First-principles data

## Y$_{2}$FeAlO$_{6}$ (P2$_{1}$/c, monoclinic)
r2SCAN+U results
4d orbital population per Y atom (occupied states): 1.2
VBM-referenced center of mass of the occupied Y 4d partial DOS: -2.94 eV
3d orbital population per Fe atom (occupied states): 5.6
VBM-referenced center of mass of the occupied Fe 3d partial DOS: -5.50 eV
3p orbital population per Al atom (occupied states): 0.6
VBM-referenced center of mass of the occupied Al 3p partial DOS: -3.88 eV

## Nb2W2Mo3 (C2/m)
r2SCAN results
CIELAB lightness: 80
CIE 1976 a* coordinate: 2
color parameter b*: 0.00
C*: 2

## ZrTi$_{2}$Co (Cmcm, orthorhombic)
r2SCAN results
ρλ along the worst axis: 22.4 ×10⁻¹⁶ Ω m²

## monoclinic lithium sulfate
HSE06 results
calculated lowest direct bandgap: 8.17 eV
bandgap calculated with spin–orbit coupling (SOC): 8.14 eV